First-principles data

Task: estimate the PW91 result for Al₃GaSb₂As₂ (space group Fmm2) (+1.6% isotropic strain within the (001) plane).
Answer: theoretical smallest direct gap 0.443 eV

Task: estimate the DFT (PBE) result for hafnium titanate (HfTiO₄) (space group P2/c) (+1% [001] uniaxial strain, lateral dimensions fixed) (remark: doubtful).
Answer: hole mass (harmonic mean over directions) 1.662 m_e

Q: What does DFT (PBE) give for Li₂AuAlN₂ (space group Pmn2₁)?
A: The volume is 12.1 Å³ per atom.

Task: estimate the GFN1-xTB (tight binding) result for Ga₂Al₃As₄P (space group R3m).
Answer: bulk modulus 64 GPa

Q: What does GW (G0W0 from PBE) give for MgZnTe₂ (space group R3m)?
A: The theoretical band gap is 2.41 eV.

Q: What does DFT (PBEsol) give for Ta₂HfSnS₄ (space group P6̄m2)?
A: The energy of formation is -0.90 eV per atom.

Q: What does revTPSS give for Hf₃TaTi₂N₆ (space group C2/m)?
A: The density of states within about 0.4 eV of the Fermi level is 0.413 states/eV per atom.

Task: estimate the DFT (PBEsol) result for strontium stannate (SrSnO₃) (space group R3̄) (fixed CdSnO₃ cell).
Answer: lowest optical phonon at the zone centre (negative if imaginary) 148.6 cm⁻¹, mean electronic relative permittivity 3.878, long-wavelength refractive index (mean over directions) 1.969 and birefringence (extraordinary less ordinary index) -0.081

Q: What does DFT (PBE) give for Rb7MnP4 (space group Pmn21)?
A: The lattice constant a is 10.49 Å, the lattice constant b is 9.351 Å and the lattice constant c is 8.506 Å.

Task: estimate the DFT (PBEsol) result for SnSi3O8 (space group C2) (remark: without LO-TO splitting).
Answer: top optical phonon 1161 cm⁻¹

Q: What does DFT (PBEsol) give for LaMnGa₂ (space group P4/mmm) (-2.4% isotropic strain within the (001) plane)?
A: The net moment is 0.77 μB per atom.

Task: estimate the DFT (PBE) result for Lu2MnAg5B2 (space group P4/mbm).
Answer: energy of formation 0.20 eV per atom

Q: What does DFT (r2SCAN) give for TiSiN₂O (space group Cc) (remark: doubtful)?
A: The hole mass (harmonic mean over directions) is 2.500 m_e.

Task: estimate the HSE06@PBE result for HfZrSn₂Se₈ (space group C2) (-1% isotropic strain within the (010) plane) (remark: doubtful: the step to a band edge, which was taken from another method's bands, may not hold here).
Answer: theoretical band gap 1.68 eV

Task: estimate the PBE+U result for KNi₂F₆ (space group C2/c).
Answer: net moment 0.00 μB per atom

Q: What does DFT (PBEsol) give for Nb3Pb (space group Pm-3n) (on the lattice of Nb3Al) (remark: doubtful: the average over energy may be far from the value at the Fermi level itself, and can even change the other way)?
A: The density of states within about 0.2 eV of the Fermi level is 1.277 states/eV per atom.

Q: What does SevenNet-l3i5 (machine-learned potential) give for TiW₂NbCo₈ (space group P3m1)?
A: The volume is 12.2 Å³ per atom.

Q: What does DFT (PBE) give for TaTiN₂ (space group Imm2) (Imm2 ordered phase, 75% dissimilar pairs)?
A: The density is 10.27 g/cm³ and the mean distance to the nearest neighbour is 2.190 Å.

Experimentally, SrCoO3 (cubic perovskite, Pm-3m) has an ordered moment of 2.5 μB (single crystal, for Co, high-pressure synthesis).
Q: What does DFT (PBEsol) give for perovskite strontium cobaltite (-3% isotropic strain within the (001) plane)?
A: The density of states within about 0.2 eV of the Fermi level is 0.626 states/eV per atom, the spin polarisation near the Fermi level is -74.01 %, the largest spin moment on one atom is 1.799 μB, the energy relative to the unstrained cell is 13.93 meV/atom and the mean in-plane stress, positive in tension is -7.830 GPa.

Q: What does MACE-MPA-0 (machine-learned potential) give for RuIr3Ni2Si3 (space group P3m1) (remark: without LO-TO splitting)?
A: The top optical phonon is 345 cm⁻¹.

Q: What does PBE+D3 give for AgSn₃ (space group Pm3̄m)?
A: The volume is 25.4 Å³ per atom.

Q: What does SevenNet-0 (machine-learned potential) give for Ti2Nb2Co5Ni (space group P4/mmm) (remark: without LO-TO splitting)?
A: The top optical phonon is 222 cm⁻¹.

Task: estimate the SevenNet-l3i5 (machine-learned potential) result for CdZnS2 (space group P3m1).
Answer: volume 23.1 Å³ per atom

Q: What does DFT (r2SCAN) give for Hf₃Ge₂ (space group P4/mbm) (-3% isotropic strain within the (110) plane)?
A: The volume is 18.1 Å³ per atom.

Experimentally, Cu3AsS4 (phase not stated) has a formation enthalpy of -172.2 kJ/mol (298 K, EMF).
Task: estimate the DFT (PBE) result for Cu₃AsS₄ (space group P4̄3m).
Answer: energy of formation 0.03 eV per atom

Task: estimate the MACE-MPA-0 (machine-learned potential) result for Re₂FeCu (space group Pmm2).
Answer: volume 13.4 Å³ per atom

Q: What does DFT (PBE) give for CuAu-ordered GaAlN₂ (space group P4̄m2)?
A: The theoretical band gap is 2.61 eV.

Q: What does DFT (r2SCAN) give for HfW₂TiO₈ (space group Cmm2) (remark: doubtful: it includes the strain energy of another functional's geometry)?
A: The energy of formation is -2.71 eV per atom.

Task: estimate the DFT (PBEsol) result for Nb2Cd3P4 (space group P-43m) (on the lattice of Nb2Cd3As4).
Answer: density of states within about 0.2 eV of the Fermi level 0.721 states/eV per atom

Q: What does DFT (PBEsol) give for Tl (space group P63/mmc) (at 1.5 GPa)?
A: The density of states within about 0.2 eV of the Fermi level is 0.439 states/eV per atom and the mean Fermi velocity is 11.01 10⁵ m/s.

Task: estimate the PBE+U result for Ba₂CrOF₆ (space group Cc).
Answer: largest spin moment on one atom 2.320 μB

Task: estimate the DFT (PBEsol) result for HgGeO₃ (space group R32).
Answer: volume 11.8 Å³ per atom